Q: What does r²SCAN+rVV10 with HSE06 band edges give for ZnP2(001) deposited on PbSe(100)?
A: The VBM of ZnP2 relative to PbSe is -0.199 eV and the CBM of ZnP2 relative to PbSe is 1.61 eV.

Task: estimate the r²SCAN with HSE06 band edges result for a-SiO2 covered by Ru (remark: a learned potential made the glass; doubtful).
Answer: E_F − E_v at the interface 4.82 eV

Task: estimate the r²SCAN with HSE06 band edges result for GaP(110) contacted by NiSi2 (remark: this method failed a lab check: a barrier's change between two contacts on one III–V crystal; this method failed a lab check: a barrier's change between two nitrides or other such compounds on Si or Ge).
Answer: E_c − E_F at the interface 1.23 eV and E_F − E_v at the interface 1.00 eV

Task: estimate the r²SCAN+rVV10 result for Fm-3m Pt(100) on I4/mmm VNi3(001), fit 2.
Answer: interfacial work of separation 5.93 J/m2, closest atomic contact across the interface 2.46 Å and junction contact potential 0.986 eV